orthorhombic Rb₂S (dirubidium sulfide) (Pnma) by r2SCAN+rVV10 → E(VB) − E(VB−1) 0.02 eV
orthorhombic Cs₂KInSb₂ (Ibam) by r2SCAN+rVV10 → n-type DOS effective mass 2.0 m0, Nc at 300 K 7.2e+19 cm⁻³, energy of the next conduction band above the lowest one 0.09 eV, hole effective mass mp* 1.2 m0, hole DOS effective mass 2.3 m0, 300 K effective density of valence-band states NV 8.7e+19 cm⁻³